First-principles data

CaNi$_4$Ga$_3$ (space group R$\bar{3}$m) by r2SCAN => density of states within about 0.2 eV of the Fermi level 0.527 states/eV per atom
GaBNSb (space group Cmm2), keeping the GaBNAs lattice by rVV10 => density of states within about 0.2 eV of the Fermi level 0.111 states/eV per atom